First-principles data

Q: What does HSE06 hybrid DFT give for interstitial H near the interface of orthorhombic Hf0.5Zr0.5O2(100) on amorphous SiO2 (4.1 Å into the orthorhombic Hf0.5Zr0.5O2 from interface 2, bonded to 1 O at charge +1, bonded to 1 Hf + 2 Zr at charge -1, Fermi level at the VBM of orthorhombic Hf0.5Zr0.5O2, against H2 molecules) (remark: one site in one model; its depth differs with its charge; not checked against measurements)?
A: The ΔE_f, charge state +1 is -3.27 eV.

Task: estimate the rev-vdW-DF2 result for cyclo[CH(SiH2)CHCHCHCH] adsorbed on Si-terminated CoSi2(111) (remark: this method missed its lab check).
Answer: ΔE_f (vs. SiH4(g), CH4(g), H2(g)) 4.77 eV

Q: What does RPBE//rev-vdW-DF2 give for cyclic CCH2CH2CHCHCH2CH2CH adsorbed on the Ir(111) surface (remark: the same calculation in rev-vdW-DF2 missed its lab check)?
A: The formation energy relative to CH4(g) and H2(g) is 9.37 eV.

Q: What does rev-vdW-DF2 give for the WHOCl3/W(110) adsorption system (remark: this method missed its lab check; some starts fell apart, so it may be short-lived)?
A: The ΔE_form (ref. W(s), HCl(g), H2O(g), H2(g)) is -5.30 eV.

Q: What does rev-vdW-DF2 give for CHOH adsorbed on Ru(0001) already carrying 5.9 CO adsorbates per square nanometre (cell cross-section 1.02 nm^2) (remark: this method missed its lab check on clean surfaces; an adsorbed state may be short-lived)?
A: The ΔE_f (vs. CH4(g), H2O(g), H2(g)) is 0.93 eV.

Q: What does rev-vdW-DF2 give for cyclic C(CH2CH3)CH2CH2CH2CH2 adsorbed on the Rh(211) surface (remark: this method missed its lab check)?
A: The formation energy relative to CH4(g) and H2(g) is 3.98 eV.

Task: estimate the optB88-vdW//rev-vdW-DF2 result for adsorbed BBB on the Ni-terminated (100) surface of δ-Ni2Si (axis convention b < a < c) (remark: the same calculation in rev-vdW-DF2 missed its lab check).
Answer: formation energy relative to BH3(g) and H2(g) -1.58 eV

Q: What does r2SCAN+rVV10//rev-vdW-DF2 give for ring-C6 adsorbed on Si-terminated IrSi(011) (axes b < a < c) (ring-C6: a ring of bare carbon atoms) (remark: the same calculation in rev-vdW-DF2 missed its lab check)?
A: The formation energy relative to CH4(g) and H2(g) is 13.13 eV.